At the r²SCAN level, Sr2MgH6 in P-3m1 (+2% uniaxial strain along [11-20]) (remark: doubtful) shows an electron effective mass of 0.43 electron masses.
According to GGA-PBEsol, MgCd2SSe2 in Cm has an electron effective mass of 0.13 electron masses.
According to MS0, GeH3Cl (chlorogermane) in Cmc21 has an electron effective mass of 0.61 electron masses.
According to r2SCAN+D3(BJ)-ATM, C6H14N2 in P21/c (+2.25% biaxial strain in the (001) plane) has an electron effective mass of 1.38 electron masses.
According to sX-LDA, Li2RaSiSe4 in I-42m has an electron effective mass of 0.38 electron masses.
According to r²SCAN, Rb2CaMgSb2 in P-4m2 (-1% uniaxial strain along [001]) has an electron effective mass of 0.19 electron masses.
According to GGA-PBEsol, PbCd4S3Se2 in R3m has an electron effective mass of 0.17 electron masses.
At the rVV10 level, C15H15N3O2 in P-1 (at 4 GPa) shows an electron effective mass of 1.85 electron masses.
According to r2SCAN+D3(BJ), C10H6Tl2F4N4 in C2/m (at 1 GPa) has an electron effective mass of 1.85 electron masses.
According to PBEsol+D3(BJ), MgSnO3 in R32 has an electron effective mass of 0.24 electron masses.
At the GGA-PBEsol level, LaNbS4 in I41/a (remark: doubtful) shows an electron effective mass of 1.41 electron masses.
At the GGA-PBEsol level, Sc2InGaO6 in R3 (R3 order with 67% unlike pairs) shows an electron effective mass of 0.43 electron masses.
According to TASK, Mg2GeS4 in Fd-3m has an electron effective mass of 0.22 electron masses.
At the rVV10 level, C16H11BrO in P1 (remark: doubtful) shows an electron effective mass of 5.76 electron masses.
According to GGA-PBEsol, Sc2Sn2O7 (scandium tin oxide) in C2/m has an electron effective mass of 0.47 electron masses.
According to SG4, Cd3Zn2Te4Se in Cm (at 6 GPa) has an electron effective mass of 0.08 electron masses.
According to r2SCAN+D3(BJ), C2N2Te2Se in Pnma (at 1 GPa) has an electron effective mass of 0.57 electron masses.
According to HISS+SOC, C2Cl3N in P21/c (at 1.5 GPa) has an electron effective mass of 1.40 electron masses.
At the r²SCAN level, Mg2Hg3Te5 (magnesium mercury telluride) in I-4m2 (+0.8% (001) biaxial strain) shows an electron effective mass of 0.07 electron masses.
At the r²SCAN level, BaIn2Te4 (barium indium telluride) in I422 shows an electron effective mass of 0.26 electron masses.
According to r²SCAN, Ba2CuInO3S in P4/nmm has an electron effective mass of 0.28 electron masses.
At the LMBJ level, La3Ag3Sb4 (lanthanum silver antimonide) in I-43d shows an electron effective mass of 0.37 electron masses.
At the r2SCAN+D3(BJ) level, C24H16 in P21 (at 4 GPa) shows an electron effective mass of 1.70 electron masses.
According to mBJ, BaHfAsPO8 in Cm (remark: doubtful) has an electron effective mass of 1.49 electron masses.